{"formula": "Pt2SO", "sg": "Fmmm", "xc": "PET-OMAD-S (machine-learned potential)", "transverse speed of sound in a polycrystal [km/s]": 1.618, "elastic Debye temperature [K]": 220.3}
{"formula": "CdPt2In", "sg": "Pmm2", "xc": "HSE06", "volume [Å³ per atom]": 17}
{"formula": "TaTiC (tantalum titanium carbide)", "sg": "Cm", "xc": "PBEsol", "resistivity at 300 K [μΩ cm]": 106}
{"formula": "intermetallic Mn3CrRu4", "sg": "Im-3m", "xc": "PET-OMat-S (machine-learned potential)", "longitudinal speed of sound in a polycrystal [km/s]": 5.999, "transverse speed of sound in a polycrystal [km/s]": 3.139, "elastic Debye temperature [K]": 440.7}